First-principles data

Calculations on ordered SrTa$_{1.875}$Nb$_{0.125}$O$_6$ (120) in P1, #1 with r²SCAN yield a surface energy of 1.2 J/m2.
Calculations on the (001) surface of Mg2Rh3Si in Cmmm with r²SCAN yield a surface energy of 2.0 J/m2.
Calculations on ordered Mn$_5$Ge$_{1.5}$Si$_{1.5}$ (0001) in P$\bar{6}$2m, #189 with r²SCAN yield a surface energy of 1.4 J/m2.
Calculations on the (103) surface of Fe15GaGe4 in P4/mmm with r²SCAN yield a surface energy of 2.2 J/m2.
Calculations on AlB2-type ThNi$_2$ (11$\bar{2}$2) (NM calculation) with r²SCAN yield a surface energy of 1.4 J/m2.
Calculations on the (110) surface of CaNb2O6 in Pbcn with r²SCAN yield a surface energy of 1.0 J/m2.
Calculations on AgCdBr$_3$ (001) in P2$_1$, #4 with r²SCAN+D4 yield a surface energy of 0.1 J/m2.
Calculations on Cr$_7$C$_3$ (112) in Pnma, #62 (NM calculation) with GGA-PBEsol yield a surface energy of 3.6 J/m2.